| Formula | Space group | Method | Real part of the dielectric function at 633 nm | Imaginary part of the relative permittivity at 633 nm |
|---|---|---|---|---|
| BiGa3Au4Sr2 | P-4m2 | r2SCAN | -8.2 | 16 |
| La2Ni4RhSi3 | P-4m2 | r2SCAN | -6.1 | 16 |
| ZnNiV | I4mm | r2SCAN | 5.2 | 22 |
| Zn3Ag2Ac | P6/mmm | r2SCAN | -6.1 | 19 |
| Cu3Ti2 | P4/nmm | r2SCAN | 4.2 | 24 |
| ZrGa2Al3 | C2/c | r2SCAN | 0.99 | 34 |
| Pb4Th5 | P6_3/mcm | r2SCAN | 2.0 | 23 |
| Al3In4AgSr2 | P-4m2 | r2SCAN | 3.4 | 26 |
| AlPt8La3 | R3m | r2SCAN | 5.6 | 21 |
| Cu3Sc2Y | P4/mmm | r2SCAN | -2.3 | 6.8 |
| Nb3Mo4Cr | P4/mmm | r2SCAN | -6.7 | 30 |
| Sc3Ga3Al2 | Cmcm | r2SCAN | 0.43 | 20 |
| InCaBaN | Cmcm | r²SCAN+rVV10 | 11 | 8.8 |
| Sc6P2Te3Se | C2/m | r2SCAN | 3.8 | 8.0 |
| Al12Cu7Y2 | P-3 | r2SCAN | -11 | 32 |
| Pd2LaGeSi | I4mm | r2SCAN | -1.9 | 7.7 |